Computed values

[r2SCAN] CoFe12Ge3 (Pm-3m, No. 221): largest atomic moment = 2.91 μB, magnetisation = 2.00 T, size of the spin polarisation at Fermi level = 50 %, lead of parallel spins over the best other order = 75 meV per magnetic atom
[r2SCAN] ordered TiGe0.5Si1.5 (Pmmn, No. 59), point defect N_i: binding energy of one added N atom = -0.88 eV, volume that one added N atom takes up = 9.3 Å³, change of the cell's net moment with one N atom added = 0.00 μB
[r2SCAN] Ga2CoGd (Cmmm, No. 65), (131) surface: adsorption energy of O by r2SCAN = -1.91 eV
[r2SCAN+rVV10] Zr3ZnN (Cmcm): volume = 17 Å³/atom
[r2SCAN+U] VScO3 (Ibca, No. 73): density = 4.29 g/cm³, energy above competing phases = 11 meV/atom
[r2SCAN] W3Zr2Si4 (Pnma, No. 62): bulk modulus = 213 GPa
[r2SCAN] ZnNd3N (Pm-3m, No. 221) (remark: 4f moments left out): magnetic moment = 0.0 μB/atom
[r2SCAN+rVV10] Ga2Y4N (I4/mmm, No. 139): shear modulus = 42 GPa, Young's modulus = 108 GPa
[derived from HSE06, and from the study of doping limits (r2SCAN, against HSE06's band edges)] TiBa4P4 (P-43n, No. 218): span between the two doping limits = 1.55 eV
[r2SCAN+rVV10] FeBa15P48 (P1, No. 1): formation energy = -0.8 eV/atom
[r2SCAN+rVV10] CaTe3O8 (C2/c, No. 15): depth of the self-trapped hole's level = 1.23 eV, hole self-trapping energy = 0.40 eV
[r2SCAN+U] V2TiO4 (P-1, No. 2), (111) surface, on: anion: adsorption energy of H on an anion = 0.66 eV
[HSE06, as a correction to r2SCAN+rVV10] mercury(II) thiocyanate (C2/m, No. 12), (001) surface: ionisation energy by HSE06 = 6.76 eV, electron affinity by HSE06 = 3.42 eV
[r2SCAN+rVV10] MnGe2Se4 (C2/m, No. 12): formation energy = -0.4 eV/atom
[HSEsol] In15Cd8AgBr32 (Cm, No. 8): magnetic moment = 0.0 μB/atom
[r2SCAN] Zr2ScSb (Cmcm, No. 63): magnetic moment = 0.0 μB/atom
[r2SCAN+rVV10] GaAuSr (Pnma, No. 62), (101) surface: surface energy = 0.7 J/m2
[learned potential, on a structure that it relaxed and DFT didn't] Ga2NiEr (Cmcm, No. 63), (010) surface: adsorption energy of H by a learned potential, on a structure that it relaxed and DFT didn't = -0.32 eV, adsorption energy of CO by a learned potential, on a structure that it relaxed and DFT didn't = -1.05 eV, adsorption energy of H less that of CO by a learned potential, on a structure that it relaxed and DFT didn't = 0.73 eV
[r2SCAN] MnGe53 (F-43m, No. 216): largest atomic moment = 3.64 μB, magnetisation = 0.03 T, size of the spin polarisation at Fermi level = 36 %, lead of parallel spins over the best other order = 63 meV per magnetic atom
[r2SCAN+rVV10] Cu2BaO2 (I41/amd, No. 141): formation energy = -1.5 eV/atom
[a hydrogen-like model (on r2SCAN+rVV10's band mass)] NdSb3Se6 (P21/m, No. 11), point defect La_i (remark: a hydrogen-like estimate; 4f levels left out): defect's donor level by HSE06, below the conduction-band bottom = 0.00 eV
[PBEsol] Sc2NH (P3m1, No. 156): bulk modulus = 125 GPa
[r2SCAN] Co4Fe3 (I4/mmm, No. 139): formation energy = -0.2 eV/atom
[r2SCAN] Al4Hf2C5 (P63mc, No. 186): formation energy = -0.5 eV/atom